Simulation summary

[r2SCAN] monoclinic Mg2Cd2ZnS3Se2 [Cm]: electron effective mass = 0.20 mₑ
[PBEsol] hexagonal Mg3Y3Zn2Al [P-62m]: atomic volume = 22.4 A^3/atom
[HISS] tetragonal FrNaH2 [P4/nmm], (100) surface plane, 18.0 Å thick film: CBM depth below vacuum = 0.81 eV
[HSE06] orthorhombic La2In [Pnma], (010) surface plane, 8.3 Å thick film: computed bandgap = 0.00 eV
[r2SCAN] orthorhombic AlIn3PAsSb2 [Amm2]: average nearest-neighbor distance around In (CN = 4) = 2.708 Å
[AM05] cubic InGa2 [Fd-3m] (remark: doubtful): DOS near EF (about ±0.4 eV) = 0.476 states/eV per atom
[MVS] rhombohedral Ba2PtGa [R3m], (11-20) surface plane, 4.5 Å thick film: work function Φ = 2.26 eV
[HSE06] CdZn3S3Te [R3m], neutral Te-on-Zn antisite, 32-atom cell: computed largest energy gap near the Fermi level = 1.474 eV, computed occupied-unoccupied gap = 1.474 eV
[PBEsol] monoclinic YSc4In3N8 [P2/m], substitutional carbon on the nitrogen site (next to 4 In and 2 Sc), 1 out of 16 (remark: doubtful): net magnetic moment of the simulation cell (spin only) = 0.463 Bohr magnetons, highest spin magnetic moment among all atomic sites = 0.146 Bohr magnetons
[r²SCAN+rVV10] cotunnite-type manganous fluoride [Pnma], (001) surface plane, 3.4 Å thick film (remark: not the ground state): E_surf = 0.31 J/m²
[HSE06] Sr2CeIrO6 [P21/c]: highest spin magnetic moment among all atomic sites = 0.523 Bohr magnetons
[PBEsol] orthorhombic Cs2PtI2Br2 [Pmm2]: static dielectric constant κ = 5.6